dangling bond on a silicon atom with two Si and one O nearest neighbors, in the vicinity of the HfSiO4/Si(001) interface, 0.7 Å into the Si from interface 1, the upper (001) face of Si against HfSiO4, total charge 0, reaction: Si• + H2O → Si-OH + H by r2SCAN+rVV10 (remark: one path at one site in one model; the start was held apart, and is no minimum; the released atom ends up bonded, not free; more than one step, with one saddle converged; the path dips below its start; not checked against measurements) -> energy barrier from the initial state to the transition state 0.22 eV
amorphous In-Zn oxide (In:Zn = 2:1), O atom (neighbours In at 2.11 Å (which has 5 O), In at 2.13 Å (5 O), In at 2.32 Å (5 O), In at 2.33 Å (6 O)), defect-free, quenched sample 3, 1 eV broadening, energy scale calibrated to ZnO's measured peak by LAK with a full core hole on r2SCAN geometries (remark: such values missed their lab check; a learned potential made the glass) -> X-ray absorption onset E_onset at the O K edge (0.25 Mb criterion) 531.54 eV, O K-edge XAS centroid (528–548 eV) 538.03 eV, O K-edge XAS peak position (1st of 2 peaks) 533.3 eV, hν at the 2nd of 2 O K-edge absorption maxima 541.9 eV
AlAs (F-43m) with 6.25% of the As atoms replaced by Te (1.4×10²¹ cm⁻³), periodic array of neutral dopants, at the undoped r2SCAN lattice, no spin-orbit coupling by r2SCAN (remark: not checked against measurements) -> Fermi level position above the conduction band edge of the undoped host in the rigid-band approximation (RBA) at the same electron count 0.485 eV, rigid-band density of states at the Fermi level of the undoped host at the same electron concentration 5.2e+21 per eV per cm³
aqueous-phase oxidation of the Ge-Ge bond of Ge(GeH3)2(OH)-GeH3 (Ge cluster model) by H2O2 + F⁻, 3 further explicit waters, etchant at 1 mol/L, its parts already together, multistep oxidation by PBE0-D3(BJ)/SMD//B3LYP-D4 (remark: this method missed its lab check) -> Gibbs energy change ΔG for forming the prereaction complex from the separated reactants at 25 °C 6.7 kJ/mol, free energy of the adduct intermediate relative to the isolated reactants at 25 °C 74.9 kJ/mol, Gibbs free energy of TS2 (Ge–O formation, Ge–Ge and O–O cleavage, H transfer) relative to the separated reactants at 25 °C 113.3 kJ/mol, ΔG of the product complex vs. separated reactants (25 °C) -336.3 kJ/mol